DFT results

Within WC, cubic Laves phase CaAl$_{2}$ is found to have an average DOS within approximately ±0.4 eV of the Fermi level of 0.520 states/eV per atom. AlGaN2 (P3m1) was studied in DFT-PBE, where its lattice parameter along the a axis equals 3.173 Å, its unit-cell edge length c equals 10.28 Å, its D$_{calc}$ equals 4.624 g/cm3, its average nearest-neighbor distance equals 1.925 Å and its shortest interatomic contact equals 1.908 Å. The (100) surface of SrCaTi2O6 (I-42m) (8.1 Å film) was studied in DFT-PBE, where its calculated bandgap equals 2.50 eV. a (001)-oriented PaC$_{2}$ surface (I4/mmm, #139) (film thickness 12.2 Å) was studied in r2SCAN+SOC, where its average DOS within approximately ±0.2 eV of the Fermi level equals 0.888 states/eV per atom. $\mathrm{V_{O}}^{×}$ (site 1 of 3) in PbSn$_{3}$O$_{8}$ (Cmmm, #65) (24-atom host supercell, chemical potentials taken from the elemental phases) was studied in SevenNet-l3i5 (machine-learned potential), where its defect formation enthalpy ΔH$_{f}$ equals 2.31 eV. a (110)-oriented Hf$_{2}$Au surface (I4/mmm, #139) (film thickness 6.8 Å) was studied in DFT-PBEsol, where its surface energy equals 2.13 J/m2. $\mathrm{V_{Mg}}^{×}$ (site 2 of 2) in ordered Mg$_{0.5}$Cd$_{0.25}$Zn$_{0.25}$S (R3m, #160) (32 atoms/cell) was studied in DFT-PBEsol (remark: doubtful: the moment doesn't fit the electron count, so bands are partly filled on this k-mesh), where its total spin moment m$_{s}$ of the cell equals 1.579 μ_B and its max. atomic spin moment m$_{s}$ equals 0.248 μ_B. a (11$\bar{2}$0)-oriented ordered TaAs$_{0.5}$P$_{0.5}$ surface (P$\bar{6}$m2, #187) (film thickness 10.0 Å) was studied in r2SCAN+SOC, where its vacuum work function equals 4.22 eV. a (100)-oriented WTiO$_{4}$ surface (I$\bar{4}$m2, #119) (film thickness 5.8 Å) was studied in DFT-r2SCAN, where its calculated bandgap equals 0.00 eV. a (100)-oriented MnP-type PdGe surface (film thickness 8.6 Å) was studied in DFT-PBEsol, where its surface energy equals 1.57 J/m2. Within DFT-r2SCAN, ordered SrAl$_{0.75}$Ga$_{0.25}$Ge (P$\bar{6}$m2, #187) is found to have an atomic volume of 25.3 Å³ per atom. Within RPBE, a (10$\bar{1}$1)-oriented corundum-type In$_{2}$O$_{3}$ surface (R$\bar{3}$c, #167) (film thickness 6.9 Å) is found to have a surface energy of 0.72 J/m2. ordered YScAl$_{0.5}$In$_{1.5}$N$_{4}$ (P2, #3) was studied in DFT-PBE, where its atomic volume equals 12.6 Å³ per atom. a (11$\bar{2}$0)-oriented TiSiC$_{2}$ surface (R3m, #160) (film thickness 7.9 Å) was studied in SevenNet-l3i5 (machine-learned potential), where its surface energy equals 1.66 J/m2. a (010)-oriented Ti$_{3}$Cr$_{3}$S surface (Cm, #8) (film thickness 7.6 Å) was studied in DFT-PBE (remark: doubtful: it includes the strain energy of another functional's geometry), where its surface energy equals 1.66 J/m2. GeC$_{5}$ (P3m1, #156) was studied in HSE03, where its calculated bandgap equals 1.69 eV. Sn$_{2}$Si$_{5}$Ge$_{7}$ (Imm2, #44) was studied in DFT-PBEsol, where its lattice parameter along the a axis equals 4.036 Å, its lattice constant b equals 28.24 Å and its unit-cell edge length c equals 5.702 Å. Bi4SnGe3O14 (R-3m) was studied in DFT-PBE (remark: doubtful: the cell and its end members may not have kept one structure), where its enthalpy of mixing ΔH$_{mix}$ from the Fd$\bar{3}$m end members Bi$_{2}$Sn$_{2}$O$_{7}$ and Bi$_{2}$Ge$_{2}$O$_{7}$ equals 0.057 meV atom⁻¹. Within DFT-r2SCAN, a (0001)-oriented TaCo$_{3}$ surface (R$\bar{3}$m, #166) (film thickness 10.3 Å) is found to have a calculated bandgap of 0.00 eV. $\mathrm{V_{Ti}}^{×}$ in TiZrCN (R3m, #160) (28 atoms/cell) was studied in AM05, where its average DOS within approximately ±0.4 eV of the Fermi level equals 0.219 states/eV per atom. BaSiN$_{2}$ (Cmce, #64) was studied in PET-MAD-S 1.6 (machine-learned potential), where its formation energy per atom equals -1.41 eV per atom. Within DFT-PBE, a (11$\bar{2}$0)-oriented CuPt-ordered In$_{0.5}$Ga$_{0.5}$As surface (film thickness 6.2 Å) (remark: doubtful: it includes the strain energy of another functional's geometry) is found to have a surface energy of 0.51 J/m2. Within r2SCAN+rVV10, a (010)-oriented ordered Mg$_{0.5}$Hg$_{0.25}$Zn$_{0.25}$O surface (Amm2, #38) (film thickness 8.0 Å) (remark: doubtful: the cells may differ in a second way, such as a distortion that only some of them made, so their differences needn't come from the stated change) is found to have a vacuum work function of 5.41 eV. Within WC, the (11-20) surface of SrAl2Si2 (P-3m1) (10.4 Å film) is found to have an IP of 3.57 eV.